DFT results

According to hybrid DFT (HSE06), Ru2Ni3Ag (space group P4/mmm) (remark: without LO-TO splitting) has a top optical phonon of 257 cm⁻¹.